With r2SCAN+U, we obtain for AlTi$_2$O$_4$ (space group #82) an electron eff. mass (ab plane) of 3.2 m₀ and an effective electron mass in the c direction of 1.4 m₀.
Calculations on UPt2Si2 (space group P4/nmm) with r²SCAN yield an electron occupation of the 3p subshell per silicon atom of 2.7 and an occupied Si 3p band centre relative to E$_F$ of -4.25 eV.
Calculations on Mg$_6$Ag$_3$Ga (space group #11) with r²SCAN yield an average Bader charge of Mg of 1.45 e, an average Bader charge of Ag of -2.12 e and an average Bader charge of Ga of -2.33 e.
With r²SCAN, we obtain for SrNi$_{10}$P$_6$ (space group #62) a CIE L* of 78, an a* of 1, a b* of 6 and a metric chroma C*$_{ab}$ of 6.
Calculations on C$_{13}$H$_{17}$NO$_2$Se (space group #2) with r2SCAN+rVV10 yield a calculated smallest direct band-gap energy E$_g$,dir of 2.22 eV.
Calculations on Sr$_2$Cu$_5$Si$_3$ (space group #72) with r²SCAN yield a real part of the relative permittivity at 633 nm of -8.0 and an imaginary dielectric function ε$_2$(633 nm) of 13.
With GW (G0W0@HSE06), we obtain for BaIr$_2$O$_6$ (space group #162) a calculated smallest direct band-gap energy E$_g$,dir of 1.63 eV, a quasiparticle weight at the valence band maximum of 0.74 and a quasi-particle pole strength at the conduction band bottom of 0.74.
Calculations on Ba$_6$AsP$_3$ (space group #146) with r2SCAN+rVV10 yield an energy above the convex hull of 70 meV per atom, an E$_{coh}$ per atom of 3.92 eV/atom and a crystallographic density D$_x$ of 3.98 g/cm3.